1. subsurface interstitial F under the ferromagnetic Ni(111) surface, the most weakly bound atom of an adsorbed layer of 10.5 F atoms/nm² (5 per cell), with the others left on the surface, most stable site up to 2.15 Å deep: r2SCAN+rVV10 on rescaled rev-vdW-DF2 geometries (remark: the same calculation in rev-vdW-DF2 missed its lab check on pure metals) energy with respect to surface-adsorbed F 3.68 eV
2. wurtzite ZnO, Au_i migration, path: the lowest for long-range travel, charge +1: DFT-HSE06 (remark: not checked against measurements) activation energy for migration 1.09 eV
3. β-Si3N4(0001) with 6.0 NH2 and 6.0 NH per nm², reaction N-Si(NCO)3* + NH3 → N-Si(NCO)2(NH2)* + HNCO (co-reactant's ligand exchange; following N-H* + Si(NCO)4 → N-Si(NCO)3* + HNCO; the grafted Si is bonded to one NH of the surface), 1.50 nm² cell: rev-vdW-DF2//r2SCAN+rVV10 (remark: not checked against measurements) energy change on reactant adsorption (adsorbed minus separated) -0.31 eV, reaction energy ΔE at the best site sampled, with reactants and products at infinite separation 0.30 eV
4. the reaction SiH2I2* → SiH2I* + I* on Si-terminated NbSi2(10-12) precovered with 13.7 Si per nm², 1.53 nm² cell: harmonic transition-state theory on optB88-vdW//rev-vdW-DF2 (remark: the same calculation in rev-vdW-DF2 missed its lab check on clean surfaces' barriers; the layer has a lower arrangement that the search missed) log10 of the rate constant of the forward reaction in s⁻¹ at 200 °C 9.9, log10 of the rate constant of the forward reaction in s⁻¹ at 300 °C 10.3, log10 of the rate constant of the forward reaction in s⁻¹ at 400 °C 10.6, log10 of the reactive sticking coefficient at 300 °C -0.4